At the optB88-vdW//r2SCAN+rVV10 level, MoOCl4 adsorbed on bare a-Al2O3 (A = 1.11 nm² per cell) (remark: not checked against measurements; one patch of a glass that a learned potential made; the adsorbed molecule has a nearly broken bond) shows a molecular adsorption energy (negative if bound) of -2.25 eV.

At the r2SCAN-D4//ωB97X-D3(BJ) level, gaseous IrMeCl3 (name: trichloro(methyl)iridium) (remark: not checked against measurements; a ground state's spin is unsure) shows an adiabatic electron affinity of 3.04 eV and an anion vertical detachment energy of 3.22 eV.

At the LC-ωPBE-D3(BJ)/SMD//B3LYP-D4 with no outer waters level, the aqueous conversion of [Fe(CN)4(H2O)2]⁻ (octahedral, doublet, ligand bound by 4 C) to [Fe(CN)4(H2O)2]⁻ (octahedral, sextet, ligand bound by 4 C) (ligand, in any protonation state: cyanide) (remark: not checked against measurements) shows a standard Gibbs energy change at 25 °C of 98.7 kJ/mol.

According to PBEsol ΔSCF on r2SCAN+rVV10 geometries, a Cl atom (bonded to Mo) of intact adsorbed MoCl5 on uncovered (0001) face of ruthenium (surface concentration Γ = 0.99 nm⁻²) (remark: its lab check passed, but had no case like this; a charge-transfer final state, so the main line may lie higher) has a core-level Cl 2p3/2 binding energy (from the Fermi level, calibrated to one measured line) of 197.38 eV.

According to scalar-relativistic MP2, an isolated pair of neutral Nb and Tl atoms (lowest electronic state found, relative to the separate atoms) (remark: not checked against measurements) has an interaction energy (1 Å apart) of 282.2 eV.

At the PBE0-D3(BJ)//ωB97X-D3(BJ) level, the gas-phase dissociative ionization e⁻ + BeCl2 → BeCl⁺ + Cl + 2 e⁻ (remark: not checked against measurements) shows a thermochemical threshold energy at 0 K of 14.22 eV.

According to r²SCAN, an O atom (bonded to 1 Ga and 2 Zn; 3.86 Å from the defect) at interstitial H (charge +1; as a hydroxyl; nearest metals Zn at 2.4 Å, Zn at 2.4 Å, Zn at 2.6 Å, Zn at 2.8 Å and Zn at 2.8 Å) in amorphous gallium zinc oxide with an atomic Ga:Zn ratio of 1:5 (remark: not checked against measurements; a learned potential made the glass; includes a lasting rearrangement of the glass; without the cell's charged background, about 0.2 eV higher per unit of positive charge; with the core hole its sign may differ) has an initial-state O 1s binding-energy shift (relative to its element's mean in the defect-free film) of -0.19 eV and an initial-state O 1s binding-energy shift (relative to the same atom without the defect) of -0.05 eV.

According to ωB97M-V//PBE0-D3(BJ), the gas-phase reaction [NbBr5]2 → 2 NbBr5 (remark: not checked against measurements) has a dissociation enthalpy at 298 K of 53.7 kJ/mol, a Gibbs energy of reaction at 298 K and 1 bar of -4 kJ/mol, a Gibbs energy of reaction at 500 K and 1 bar of -47 kJ/mol and a Gibbs energy of reaction at 700 K and 1 bar of -90 kJ/mol.

At the PBEsol level, RP-phase Ba2SnO4 (SG I4/mmm, stress = 0, ideal RP axes a ≤ b) (remark: the same calculation in r2SCAN+rVV10 missed its lab check) shows a soft-mode frequency along a of 113 cm-1, a soft-mode frequency along b of 113 cm-1, a soft-mode frequency along c of 155 cm-1, a soft-mode share of the ionic permittivity along a of 0.55, a soft-mode share of the ionic permittivity along b of 0.55 and a soft-mode share of the ionic permittivity along c of 0.55.

According to r2SCAN+rVV10, N-doped monoclinic Hf0.5Zr0.5O2 (P21/c) with N on 3.12% of anion sites and charge-compensating vacancies on 1.56% of O sites (film constrained in plane to the (001) net of the polar phase, biaxially strained by +2%, own lowest-energy orientation, alloy modeled by one Hf16Zr16O61N2 SQS) has an effective coordination number of Hf of 6.6, a mean bond length of Hf of 2.124 Å, an effective coordination number of Zr of 6.6, a mean bond length of Zr of 2.141 Å, an effective coordination number of O of 3.4 and a mean bond length of O of 2.134 Å.

According to r²SCAN, vacancy-mediated Mo diffusion in Ti2CN (I41/amd, No. 141) (alloy with ordered site occupancy, diffusing atom at a Ti lattice site, forming a pair with a missing Ti atom) has a Bader charge of Mo (in the lowest state) of 1.62 e, a magnetic moment of Mo (in the lowest state) of 0.0 μB, a relaxation volume (in the lowest state) of -1.3 Å³, a shortest Mo-C distance (in the lowest state) of 1.98 Å and a shortest Mo-N distance (in the lowest state) of 2.16 Å.

According to r2SCAN with a full core hole, an O atom (neighbours Ga at 1.85 Å (which has 4 O), Ga at 1.89 Å (5 O), Ga at 2.04 Å (5 O); 2.37 Å from the defect) at an O vacancy (charge +2; the missing O was bonded to 3 Ga; nearest metals Ga at 2.1 Å, Ga at 2.1 Å, Ga at 2.3 Å, Ga at 2.7 Å and Ga at 3.1 Å) in Ga2O3 in the amorphous state (convolved with a 1 eV broadening function, energies calibrated on the observed peak of ZnO) (remark: not checked against measurements; a learned potential made the glass) has a peak cross-section of the O K-edge absorption (1st of 2 peaks) of 1.35 Mb and a peak cross-section of the O K-edge absorption (2nd of 2 peaks) of 0.77 Mb.